Simulation summary

## Sb adatom defect on a suspended 1T-ZrSe2 monolayer
rev-vdW-DF2 results
remark: a carrier spreads over the cell; its spin or shape changed in this method; not checked against measurements
uncharged defect formation energy with solid antimony as the reservoir: 1.52 eV

## HfN (Fm-3m, No. 225), vacancy-mediated Na diffusion, on Hf's site, paired with a vacancy of Hf
RPBE on r2SCAN geometries results
remark: the same calculation in r2SCAN missed its lab check
Ea for diffusion at constant cv: 3.90 eV

## *CH2CN → *CHCN + *H over Ni(111)
r2SCAN+rVV10//rev-vdW-DF2 results
remark: the same calculation in rev-vdW-DF2 missed its lab check
forward barrier Ea,fwd, referenced to the adsorbed reactant: 0.91 eV

## clean Rh(111), ordered monolayer of the thiol C8H18S (R-SH → RS* + ½ H2, R = octyl), 5.36 molecules per nm², 1 per cell
rev-vdW-DF2 results
no. of gauche bonds in tails: 0 per cell
average number of molecule–surface bonds: 3 per molecule
avg. bond length, adsorbate S to substrate Rh: 2.45 angstrom

## elementary step Al(N(CH3)2)F* → N(CH3)2* + AlF* on Al3Ta(110) (Al termination)
r2SCAN+rVV10//rev-vdW-DF2 results
remark: the same calculation in rev-vdW-DF2 missed its lab check
forward barrier Ea,fwd, referenced to the adsorbed reactant: 1.21 eV

## AlH(CH3)Cl adsorbate on the Al/Ir-terminated IrAl(110) facet
detailed balance with unit sticking on optB88-vdW//rev-vdW-DF2 results
remark: the same calculation in rev-vdW-DF2 missed its lab check on binding energies; a bond is so stretched that an adsorbate may be little more than its pieces
log10 of the desorption rate constant in s⁻¹ at 200 °C: -13.4
log10 of the desorption rate constant in s⁻¹ at 300 °C: -8.1
log10 of the desorption rate constant in s⁻¹ at 400 °C: -4.4

## bare tetragonal SrTiO3(001), SrO-ended, etch step HBr(g) → Br (on 2 Sr) + H (on 1 O) (HBr splitting its H-Br bond, starting over Sr and O), 1.21 nm² cell
r2SCAN+rVV10 results
remark: not checked against measurements
E(product) − E(separated reactants): -2.87 eV

## a-Al2O3 between two TiN(001) contacts, model's 17 O atoms bonded to three Al and one Ti in the amorphous Al2O3 in a stack
PBEsol on r2SCAN geometries results
remark: atoms' shifts narrowly missed their lab check; one small model of the interface; the stack has a lower, rebuilt form; the shift's zero is unsure by a few tenths of an eV
mean O 1s binding energy shift in the initial-state approximation, relative to the average binding energy in amorphous Al2O3 at 3–5.5 Å from the metal: 0.15 eV
O 1s ΔBE (initial state, min) vs. the a-Al2O3 average at 3–5.5 Å from the metal: -0.28 eV
maximum initial-state O 1s core-level shift relative to the mean line in amorphous Al2O3 3 to 5.5 Å from the metal: 0.69 eV

## amorphous SiO2 with 4.1 OH per nm², etch step (*O)3Si(OH) + HCl(g) + H2O(g) → (*O)3SiCl + H2O(g) + H2O(g) (HCl replacing OH, with H2O as the proton's relay), at a site where one Si atom starts bonded to O at 1.59, O at 1.61, O at 1.64, O at 1.65 Å, 1.45 nm² cell
ωB97M-V//r2SCAN+rVV10 results
remark: not checked against measurements; one patch of a glass that a learned potential made; one site of one small amorphous model; the surface is metastable, as it has a lower form
energy of the separated products relative to the separated reactants: 0.44 eV
overall reaction energy at the most favorable site found, separated reactants to separated products: 0.40 eV
reaction energy from the separated reactants to the adsorbed products, before desorption: -0.28 eV
total desorption energy of both volatile products: 0.72 eV

## polar orthorhombic (Pca21) Hf0.5Zr0.5O2 with La on 12.5% of the cation sites and compensating vacancies on 3.12% of the O sites, (111) film at +2% biaxial strain, one quasi-random Hf14Zr14La4O62 cell, single domain, axis 1 the long one and 3 along the polarization as counted from fluorite
r2SCAN+rVV10 results
remark: not checked against measurements; the polar phase is strongly distorted
piezoelectric tensor component e33: -0.63 C m⁻²
piezoelectric tensor component e31: -1.61 C m⁻²
piezoelectric tensor component e32: -1.53 C m⁻²
piezoelectric tensor component e15: -0.28 C m⁻²
piezoelectric tensor component e24: 0.56 C m⁻²

## cleavage by aqueous HCl of the Ti–N bond in a Ti(OH)3-NHTi(OH)3 cluster modeling the oxidized surface of titanium nitride, 3 further explicit waters, etchant at 1 mol/L, its parts already together, a path on which the metal first binds the new group
ωB97M-V/C-PCM//B3LYP-D4 results
remark: this method missed its lab check; includes the metal's uptake of water; the metal may hold too few waters; forms with a further bridge, which can be much lower, were left out
relative Gibbs energy of the pre-reactive complex (25 °C, separated reactants as zero): -39.4 kJ/mol
free energy at 25 °C of the intermediate with the bond unbroken and a new non-aqua ligand on the metal centre, relative to the isolated reactants: -49.6 kJ/mol
Gibbs free energy change ΔG on going from the separated reactants to the second TS (Ti–N scission) at 25 °C: -54.2 kJ/mol
ΔG(separated reactants → product complex) at 25 °C: -115.5 kJ/mol

## amorphous HfO2 with 6.7 OH groups/nm², N atom (bonded to 2 C and Zr; accepting an H bond from O) of intact adsorbed Zr(NMe2)4, coverage 0.84 per nm²
r2SCAN+rVV10 results
remark: one small patch, and a learned potential made the glass; at best metastable, as a reacted form is lower; a bond of the surface opens
d_min(N–C): 1.45 angstrom
longest N-C bond distance: 1.46 angstrom
nitrogen–zirconium bond length: 2.09 angstrom
H···acceptor distance of the hydrogen bond accepted from O: 1.90 angstrom
height along the surface normal, measured from the adsorbate-free slab's topmost heavy atom: 1.2 angstrom

## hydrogen-passivated silicon (001) surface with 2×1 periodicity, reaction SiCl2(g) + H* → SiHCl2* (insertion in a surface bond) at a surface Si atom, 2.36 nm² cell
transition-state theory on HSE06-D3(BJ)//r2SCAN+rVV10 results
remark: not checked against measurements
log10 of the gas-surface reaction rate in s⁻¹ per free site at a reactant gas pressure of 1 Torr and 400 °C: 2.4
log10 of the gas-surface reaction rate in s⁻¹ per free site at a reactant gas pressure of 1 Torr and 600 °C: 2.3
log10 of the gas-surface reaction rate in s⁻¹ per free site at a reactant gas pressure of 1 Torr and 800 °C: 2.2
log10 of the gas-surface reaction rate in s⁻¹ per free site at a reactant gas pressure of 1 Torr and 1000 °C: 2.2
log10 of the rate coefficient in s⁻¹ for crossing the barrier out of the adsorbed state at 400 °C: 7.0
log10 of the rate coefficient in s⁻¹ for crossing the barrier out of the adsorbed state at 600 °C: 8.2

## a free-standing (112) film of 8 cation layers cut from tetragonal (P42/nmc) ZrO2, indexed on a 3.6 × 3.6 × 5.2 Å cell, with 1 HF taken up on each face per 37 Å² cell
r2SCAN+rVV10 results
remark: not checked against measurements; it may have no barrier to the lower form; only metastable
vertical distance from cation layer 1 to cation layer 2, counted from the surface and averaged over the upper and lower faces: 1.677 angstrom
vertical distance from cation layer 2 to cation layer 3, counted from the surface and averaged over the upper and lower faces: 1.880 angstrom
vertical distance from cation layer 3 to cation layer 4, counted from the surface and averaged over the upper and lower faces: 1.828 angstrom
vertical distance from cation layer 4 to cation layer 5, counted from the surface and averaged over the upper and lower faces: 1.795 angstrom

## aqueous reaction H3PO4 + [Si(OH)3(OAl(OH)3)]⁻ → [P(O)(OH)2(OAl(OH)3)]⁻ + Si(OH)4, undissociated molecules at 1 mol/L in pure water, no explicit solvent
DLPNO-CCSD(T)/CBS//B3LYP-D4 plus ωB97M-V/SMD solvation results
remark: checked against only a few measurements
G(products) − G(reactants) at 25 °C: -32.7 kJ/mol

## low-density amorphous structure of InGaZnO4 at 4.75 grams per cubic centimetre, O atom (bonded to 1 In and 2 Ga; 3.31 Å from the defect) at an O vacancy (charge 0; the missing O was bonded to 2 In and 1 Ga; nearest metals In at 1.5 Å, Ga at 1.9 Å, Zn at 3.0 Å, In at 3.1 Å and Ga at 3.4 Å)
LAK on r2SCAN geometries results
remark: such values missed their lab check; a learned potential made the glass; includes a lasting rearrangement of the glass
¹⁷O NMR quadrupolar coupling parameter C_Q: 4.71 MHz

## atomic S adsorbed on β-Si3N4(0001) with 6.0 NH2 and 6.0 NH per nm², coverage 0.67 per nm²
ωB97M-V//r2SCAN+rVV10 results
remark: not checked against measurements; at best metastable, as a reacted form is lower in r2SCAN+rVV10
adsorption energy (negative if bound): -1.93 eV

## cation-deficient wurtzite AlN with 2.08% of cation sites vacant to compensate Zr on 6.25% of cation sites, (0001) film at -1% biaxial strain, one quasi-random Al44Zr3N48 cell
r2SCAN+rVV10 results
unit-cell volume per cation site: 21.00 Å3
ratio of the c to the a lattice parameter: 1.601
u_avg (wurtzite internal parameter): 0.3843
mean in-plane stress (tensile positive): -4.5 GPa

## the aqueous cleavage of the Si-O bond of Si(OH)3-OSi(OH)3 (a cluster model of SiO2) by H2PO4⁻, 3 further explicit waters, etchant at 1 mol/L, associative path
ωB97M-V/C-PCM//B3LYP-D4 results
remark: this method missed its lab check; the change with temperature is unreliable
log10 of the Eyring rate constant per bond (s⁻¹) at 80 °C and 1 M etchant: 2.6
log10 of the Eyring rate constant per bond (s⁻¹) at 160 °C and 1 M etchant: 3.6

## clean Ge-terminated Si(001)-(2×1), reaction In (adatom) + Ge (top layer) → In (top layer) + Ge (adatom) (an adatom's exchange into the top layer), 2.36 nm² cell
transition-state theory on rev-vdW-DF2//r2SCAN+rVV10 results
remark: not checked against measurements; its electronic state is in doubt
log10 of the rate coefficient for crossing the barrier, in s⁻¹, at 400 °C: 2.3
log10 of the rate coefficient for crossing the barrier, in s⁻¹, at 600 °C: 4.7
log10 of the rate coefficient for crossing the barrier, in s⁻¹, at 800 °C: 6.2
log10 of the rate coefficient for crossing the barrier, in s⁻¹, at 1000 °C: 7.2

## free pair of neutral aluminum and zirconium atoms, lowest electronic state found, spin-unrestricted
scalar-relativistic r2SCAN results
excess of α over β electrons at an interatomic distance of 1.1 Å: 3
excess of α over β electrons at an interatomic distance of 1.2 Å: 1
excess of α over β electrons at an interatomic distance of 1.3 Å: 1
excess of α over β electrons at an interatomic distance of 1.4 Å: 1
excess of α over β electrons at an interatomic distance of 1.5 Å: 1
excess of α over β electrons at an interatomic distance of 1.6 Å: 1

## SiC (F-43m, No. 216), coherent twin boundary with (111) as the twin plane, a rotation twin, with 2×10²⁰ free holes per cm³
r²SCAN results
normal displacement across the fault (positive for expansion): 0.009 angstrom

## one Pt atom on free-standing graphene with a N-substituted C monovacancy (3 N atoms replacing the rim atoms), at the transition state for passing through
r2SCAN+rVV10 results
perpendicular distance from the mid-plane of the sheet: 0.02 angstrom
atoms-in-molecules (AIM) charge on Pt: 0.76 e
closest Pt–N distance: 1.88 angstrom
closest Pt–C distance: 2.28 angstrom
distortion energy of the sheet: 3.21 eV

## gas-phase DEA channel Co(OAc)2 + e⁻ → Co(OAc) + OAc⁻
ωB97M-V//ωB97X-D3(BJ) results
remark: not checked against measurements
minimum energy thermochemically required for the reaction at 0 K: 1.65 eV

## near-interface H_i at the GaN(0001)/pseudomorphic Al0.25Ga0.75N interface, 5.0 Å into the Al0.25Ga0.75N from interface 1, the Ga face, (0001), of GaN against Al0.25Ga0.75N, bonded to 1 Ga + 1 N at charge +1, bonded to 1 Al + 2 Ga at charge -1
r²SCAN results
remark: one site in one model; the same calculation in HSE06 missed its lab check
defect transition level (+1/-1) above EV of GaN: 2.22 eV

## W (Im-3m), Fe on W's site at the 1/2⟨111⟩ screw dislocation, Burgers vector 1/2⟨111⟩, line along ⟨111⟩, one defect per 8.2 Å of line
RPBE on PBEsol geometries results
remark: the same calculation in r2SCAN missed its lab check
binding energy to the dislocation (positive = attractive): 0.50 eV

## ZnEt2 adsorbed on a free monolayer of WSe2, coverage 0.66 per nm², intact
r2SCAN+rVV10 results
surface preparation energy (distortion to the adsorption geometry): 0.00 eV
adsorbate distortion energy: 0.01 eV
interaction energy between the distorted adsorbate and distorted surface: -0.52 eV
dispersion component of the adsorption energy from the nonlocal correlation functional: -0.36 eV

## bare Ru(0001), reaction MoO2Cl2 → MoOCl2* + O* at a full inhibitor layer of 3-hexyne (bound by hexyne → C6H9* + ½ H2; 3.2 per nm²), 1.57 nm² cell
r2SCAN+rVV10 results
remark: not checked against measurements; the inhibitors move aside, over an unknown barrier
reaction energy to the adsorbed products, relative to the separated reactants: -0.93 eV

## gas-phase reaction CH3CH2OH + cyclo[CH2SiH2CH2SiH2] → CH3CH2OSiH2CH2SiH2CH3, second reactant: a molecular model of a carbosilane ring of two Si; surface modeled: a low-k organosilicate
ωB97X-D3(BJ) results
length of the first reactant's hydrogen–oxygen bond undergoing reaction: 0.96 angstrom
BO_Mayer(H–O) of the reacting bond in reactant 1: 0.98
Si–C bond length (reacting bond, second reactant): 1.89 angstrom
Si–C Mayer bond order in the second reactant (reacting bond): 1.03
Hirshfeld atomic charge of Si at the reaction center in reactant 2: 0.34 e

## substitutional chlorine impurity (Cl_O) in amorphous Ga2O3, at an O site originally bonded to Ga at 1.81 Å, Ga at 1.89 Å, Ga at 1.90 Å, Fermi level at the conduction band minimum, against ½Cl2 and ½O2
r²SCAN results
remark: a learned potential made the glass; not checked against measurements; one site in one model; the ion has left its site, so it's more like an interstitial near a neutral vacancy
formation energy in charge state -1: 2.92 eV

## BC(ads) on RuAl(100) with Al termination
rev-vdW-DF2 results
minimum bond length from adsorbed-species boron to surface aluminum: 2.03 angstrom
minimum bond length from adsorbed-species carbon to surface aluminum: 1.91 angstrom
intramolecular B–C bond length of the adsorbed species: 1.40 angstrom

## gas-phase proton-transfer reaction In(CH3)3 + CH3OH → In(CH3O)(CH3)2 + CH4
transition-state theory with Eckart tunneling on ωB97M-V//ωB97X-D3(BJ) results
remark: this method missed its lab check on rates
log₁₀ reaction probability per collision (100 °C, high-pressure limit): -9.7
log₁₀ reaction probability per collision (200 °C, high-pressure limit): -8.8
log₁₀ reaction probability per collision (300 °C, high-pressure limit): -8.2
log₁₀ reaction probability per collision (400 °C, high-pressure limit): -7.7